LDA+SOC gives Al₃PtRu₂ (Cmmm) (at 4.5 GPa) a calculated Eg of 0.00 eV.

TPSS gives PdPt (P6̄m2) a cell volume per atom of 15.2 Å^3/atom.